We ran r²SCAN on monoclinic La2In2Sn (C2/m) and found that its 5d-projected local density of states at the Fermi level per eV per lanthanum atom is 0.26, its 4f-projected local density of states at the Fermi level per eV per lanthanum atom is 0.027, its 5s-projected local density of states at the Fermi level per eV per indium atom is 0.006, its 5p-projected local density of states at the Fermi level per eV per indium atom is 0.078, its 5s-projected local density of states at the Fermi level per eV per tin atom is 0.006 and its 5p-projected local density of states at the Fermi level per eV per tin atom is 0.055.
When tetragonal LaNiPtSn2 (P4/nmm) is calculated with r²SCAN, the 5d-projected local density of states at the Fermi level per eV per lanthanum atom is 0.82, the 4f-projected local density of states at the Fermi level per eV per lanthanum atom is 0.096, the 3d-projected local density of states at the Fermi level per eV per nickel atom is 0.48, the 5d-projected local density of states at the Fermi level per eV per platinum atom is 0.42, the 5s-projected local density of states at the Fermi level per eV per tin atom is 0.043 and the 5p-projected local density of states at the Fermi level per eV per tin atom is 0.39.
We ran r²SCAN on tetragonal Hf5FeCo4 (P4/mmm) and found that its 5d-projected local density of states at the Fermi level per eV per hafnium atom is 0.42, its 3d-projected local density of states at the Fermi level per eV per iron atom is 0.43 and its 3d-projected local density of states at the Fermi level per eV per cobalt atom is 0.16.
When Ho2Sb5 (P21/m) is calculated with r2SCAN+rVV10, the 5d-projected local density of states at the Fermi level per eV per holmium atom is 0.17, the 5s-projected local density of states at the Fermi level per eV per antimony atom is 0.029 and the 5p-projected local density of states at the Fermi level per eV per antimony atom is 0.23.
We ran r²SCAN on tetragonal CrPd5Cu4 (P4/mmm) and found that its 3d-projected local density of states at the Fermi level per eV per chromium atom is 1.25, its 4d-projected local density of states at the Fermi level per eV per palladium atom is 0.30 and its 3d-projected local density of states at the Fermi level per eV per copper atom is 0.17.
We ran r²SCAN on Cr3Mn5 (Cmmm) and found that its 3d-projected local density of states at the Fermi level per eV per chromium atom is 0.47 and its 3d-projected local density of states at the Fermi level per eV per manganese atom is 0.32.
When rhombohedral Ti3Ru4Al (R-3m) is calculated with r²SCAN, the 3d-projected local density of states at the Fermi level per eV per titanium atom is 0.44, the 4d-projected local density of states at the Fermi level per eV per ruthenium atom is 0.33 and the 3p-projected local density of states at the Fermi level per eV per aluminum atom is 0.35.
We ran r²SCAN on trigonal Ni10SnP3 (P-3m1) and found that its 3d-projected local density of states at the Fermi level per eV per nickel atom is 0.32, its 5s-projected local density of states at the Fermi level per eV per tin atom is 0.032, its 5p-projected local density of states at the Fermi level per eV per tin atom is 0.32 and its 3p-projected local density of states at the Fermi level per eV per phosphorus atom is 0.17.
When monoclinic Ta2V4Ga3C3 (C2/c) is calculated with r²SCAN, the 5d-projected local density of states at the Fermi level per eV per tantalum atom is 0.55, the 3d-projected local density of states at the Fermi level per eV per vanadium atom is 1.17, the 4s-projected local density of states at the Fermi level per eV per gallium atom is 0.008, the 4p-projected local density of states at the Fermi level per eV per gallium atom is 0.14 and the 2p-projected local density of states at the Fermi level per eV per carbon atom is 0.054.
We ran r²SCAN on rhombohedral ordered Hf0.375Zr0.625N (R-3m) and found that its 5d-projected local density of states at the Fermi level per eV per hafnium atom is 0.34, its 4d-projected local density of states at the Fermi level per eV per zirconium atom is 0.56 and its 2p-projected local density of states at the Fermi level per eV per nitrogen atom is 0.10.
When Mn2Ru (P63/mmc) is calculated with r²SCAN, the 3d-projected local density of states at the Fermi level per eV per manganese atom is 0.59 and the 4d-projected local density of states at the Fermi level per eV per ruthenium atom is 0.98.
We ran r²SCAN on tetragonal Ca2MgGe2 (P4/mbm) and found that its 3d-projected local density of states at the Fermi level per eV per calcium atom is 0.39, its 4s-projected local density of states at the Fermi level per eV per germanium atom is 0.011 and its 4p-projected local density of states at the Fermi level per eV per germanium atom is 0.48.
We ran r²SCAN on VFeSi (Pnma) and found that its 3d-projected local density of states at the Fermi level per eV per vanadium atom is 0.87, its 3d-projected local density of states at the Fermi level per eV per iron atom is 0.53 and its 3p-projected local density of states at the Fermi level per eV per silicon atom is 0.082.
When Sc2Ni2Ge (Immm) is calculated with r²SCAN, the 3d-projected local density of states at the Fermi level per eV per scandium atom is 0.93, the 3d-projected local density of states at the Fermi level per eV per nickel atom is 0.36, the 4s-projected local density of states at the Fermi level per eV per germanium atom is 0.025 and the 4p-projected local density of states at the Fermi level per eV per germanium atom is 0.32.
When rhombohedral Sc4Ag3In (R-3m) is calculated with r²SCAN, the 3d-projected local density of states at the Fermi level per eV per scandium atom is 1.04, the 4d-projected local density of states at the Fermi level per eV per silver atom is 0.080, the 5s-projected local density of states at the Fermi level per eV per indium atom is 0.017 and the 5p-projected local density of states at the Fermi level per eV per indium atom is 0.38.
When monoclinic Ni3Sb(PO4)4 (Pm) is calculated with r2SCAN+U, the 3d-projected local density of states at the Fermi level per eV per nickel atom is 0.12, the 5s-projected local density of states at the Fermi level per eV per antimony atom is 0.00, the 5p-projected local density of states at the Fermi level per eV per antimony atom is 0.001, the 3p-projected local density of states at the Fermi level per eV per phosphorus atom is 0.003 and the 2p-projected local density of states at the Fermi level per eV per oxygen atom is 0.085.